Computed values

Y₂Pt₃PdGa₂ intermetallic in P3m1, neutral vacant Pt site (VPt) (next to 3 Ga, 4 Pt and 4 Y), cell size N_atoms = 32 by PBEsol -> density of states within about 0.4 eV of the Fermi energy 0.504 states/eV per atom
SrLaRu2Ge2 in P4mm by MVS -> density of states within about 0.4 eV of the Fermi energy 0.613 states/eV per atom
Sr₂CaAl₉ intermetallic in R3̄m, Y at the Sr position (YSr), 1 of 8 replaced by HISS -> density of states within about 0.4 eV of the Fermi energy 0.334 states/eV per atom
Y3Rh2AuIn3 in P-62m by r2SCAN -> density of states within about 0.4 eV of the Fermi energy 0.589 states/eV per atom
lithium iridium lead oxide LiIrPb₂O₆ in R3, Bi at the Pb position (BiPb) (site 2 of 2), 1 of 8 replaced by r2SCAN -> density of states within about 0.4 eV of the Fermi energy 0.369 states/eV per atom
manganese aluminum in P4/mmm, Bi at the Mn position (BiMn), 12.5% Bi doping by HISS -> density of states within about 0.4 eV of the Fermi energy 0.319 states/eV per atom, DOS spin polarization near E_F -32.16 %, total spin moment per cell 24.32 Bohr magnetons, highest spin moment of any atom 3.857 Bohr magnetons
AlB2-type yttrium diboride, Bi at the Y position (BiY), 1 of 8 replaced by HSE06 -> density of states within about 0.4 eV of the Fermi energy 0.245 states/eV per atom
potassium thallium telluride KTlTe₅ in Cm by HSE06 -> density of states within about 0.4 eV of the Fermi energy 0.068 states/eV per atom
calcium titanium platinum silicide Ca₂TiPt₃Si₄ in P4̄m2, neutral vacant Si site (VSi) (site 2 of 3), cell size N_atoms = 40 by TPSS -> density of states within about 0.4 eV of the Fermi energy 0.511 states/eV per atom
LaAg₆Al₆ intermetallic in C2/m, neutral vacant Ag site (VAg) (site 2 of 3), cell size N_atoms = 26 by HSE06 -> density of states within about 0.4 eV of the Fermi energy 0.280 states/eV per atom
BaPdGa in P63/mmc, Sr substituting for Ba, 12.5% Sr by vdW-DF2 -> density of states within about 0.4 eV of the Fermi energy 0.824 states/eV per atom
ZrNi5Si in P4/mmm, Fe substituting for Ni (12-fold site), 1 in 20 by r2SCAN -> density of states within about 0.4 eV of the Fermi energy 0.352 states/eV per atom